Calculated properties

FePt2Ni (space group P4/mmm) (+0.75% biaxial strain in the (001) plane) was studied in LDA (VWN), where its electronic DOS in a window of about ±0.2 eV centered on the Fermi energy equals 0.982 states/eV per atom, its ⟨vF⟩ equals 2.950 10⁵ m/s, its spin polarization P close to the Fermi level equals -56.05 % and its maximum local spin moment equals 3.110 μB.